Ti11Sb5 (space group C2), neutral Ti antisite on the Sb site (TiSb) (site 2 of 2), 32-atom cell by GAM => near-Fermi-level density of states (DOS, window half-width ≈ 0.4 eV) 1.076 states/eV per atom
AgCu (space group P4/mmm) by GGA-PBEsol (remark: without LO-TO splitting) => ω_max(Γ) 241 1/cm
FeIr2Ni (1 0 0) (space group I-4m2), 7.3 Å film by GGA-PBEsol => magnetic moment 0.85 μB per atom
Sc6Bi2SbSe3 (space group C2/m) by r²SCAN => near-Fermi-level density of states (DOS, window half-width ≈ 0.4 eV) 0.496 states/eV per atom, Voigt–Reuss–Hill shear modulus 45.20 GPa, Hill Young's modulus EH 112.6 GPa, mixing energy relative to Sc2BiSe and Sc2SbSe in the R-3m structure 1.130 meV atom⁻¹, ν (Hill average) 0.246, longitudinal wave speed cL in a polycrystal 4.648 km/s